First-principles data

With r²SCAN+rVV10, we obtain for CuClF2 (P-1) an E_hull of 92 meV/atom, a cohesive energy Ec of 3.16 eV per atom and a ρ of 3.51 g/cm^3.

Calculations on C15H10Cl2N2O2 (P-1, #2) with HSE06 yield a calculated minimum vertical gap between the valence and conduction bands of 2.80 eV and a calculated Eg^SOC of 2.80 eV.

With r2SCAN, we obtain for Mg4YSr3 (P4/mmm, #123) a mean atomic volume of 34.3 Å^3/atom.

Calculations on PaK2F6 (P42/mnm, #136) with r²SCAN shifted to the HSE06 gap yield a direct-transition absorption onset at α = 1 × 10⁴ cm⁻¹ of 5.08 eV, a calculated excess of the optical onset over the energy gap of 1.92 eV, a direct-transition absorption onset at α = 10 × 10⁴ cm⁻¹ of 5.21 eV, a direct absorption coefficient at 589 nm of 0.00 per μm and a theoretical maximum power conversion efficiency of a 0.5 μm thick solar cell from direct absorption of 0.2 %.

With r²SCAN+U, we obtain for MnAg2F8 (C2/m, #12) an electron effective mass mn* (density of states) of 12 m0, an effective conduction band density of states (300 K) of 1.1e+21 cm^-3, an energy separation to the next conduction band of the same spin of 0.06 eV, a hole eff. mass of 2.9 m0, a hole DOS mass mdh of 6.4 m0 and a VB effective density of states at 300 K of 4.1e+20 cm^-3.

With r²SCAN+rVV10, we obtain for SnCaSr2S4 (P2/m, #10) an elastic modulus c11 of 99.8 GPa, an elastic modulus c12 of 30.4 GPa, an elastic modulus c13 of 42.3 GPa, an elastic modulus c22 of 101 GPa, an elastic modulus c23 of 41.2 GPa and an elastic modulus c33 of 93.4 GPa.

Calculations on CuTi6Te2 (P-62m, #189) with r2SCAN yield a modulus of elasticity in shear of 63.6 GPa, a Young's modulus of 163 GPa, a lateral contraction ratio ν of 0.28, a ρ of 6.35 g/cm^3, a bulk modulus −V(∂P/∂V) of 123 GPa and a universal elastic anisotropy (AU) of 0.04.

With r²SCAN+rVV10, we obtain for arsenic mononitride (Cm, #8) a formation energy from the elements of 0.00 eV per atom.

With r2SCAN, we obtain for La6Ge2VS14 (P3, #143) a per-atom electron population of the occupied V(3d) states of 3.7, an occupied V 3d band center relative to the valence band maximum of -0.99 eV, a per-atom electron population of the occupied S(3p) states of 4.6 and an occupied S 3p band center relative to the valence band maximum of -3.07 eV.

Calculations on La2Pt6SiB (I4mm) with r2SCAN yield a real part of the dielectric function at 633 nm of -7.4 and a dielectric loss factor ε″ at 633 nm wavelength of 25.

Calculations on ZnC2O4·4H2O (P3121, #152) with r²SCAN+rVV10 yield an average Bader volume of Zn of 8.8 Å3, an average Bader volume of H of 2.0 Å3, an average Bader volume of C of 4.9 Å3 and an average Bader volume of O of 17.7 Å3.

Calculations on MgPa2Sb2N2 (C2/m, #12) with r2SCAN yield an average Bader volume of Pa of 19.5 Å3, an average Bader volume of Mg of 5.7 Å3, an average Bader volume of Sb of 35.2 Å3 and an average Bader volume of N of 13.5 Å3.

With r²SCAN+rVV10, we obtain for C13H11ClN2O2 (P21, #4) an E_hull of 372 meV/atom, a cohesive energy Ec of 4.96 eV per atom and a ρ of 1.52 g/cm^3.

Calculations on C23H27BrO4 (P1) with r²SCAN+rVV10 yield a B0 of 12 GPa.

With r2SCAN, we obtain for TiInCu3S4 (P21/m, #11) a minimum titanium–sulfur bond distance d_min of 2.23 Å, a minimum copper–sulfur bond distance d_min of 2.27 Å and a minimum indium–sulfur bond distance d_min of 2.89 Å.

With r²SCAN+rVV10, we obtain for Y2LaCaSb4 (P2/m, #10) a per-atom electron population of the occupied Sb(5p) states of 4.0 and an occupied Sb 5p band center relative to the Fermi level of -1.39 eV.